Task: estimate the r²SCAN ΔSCF on r²SCAN+rVV10 geometries result for a surface Co atom (bonded to 9 Co, and to Co of the adsorbate; 0.1 Å below the adsorbate-free surface's top heavy atom; one of 2 alike) beside intact adsorbed CoCp2 on bare Co(0001) (coverage 1.19 per nm²) (remark: its lab check passed, but had no case like this; partly dissociated, with a bond stretched by over 18%; its calibration, in a metal, may not carry over; at best metastable, as a reacted form is lower; about the mean of a spin-split line).
Answer: binding energy of the Co 2p3/2 photoemission line (zero at the Fermi level, calibrated using one measured line) 778.51 eV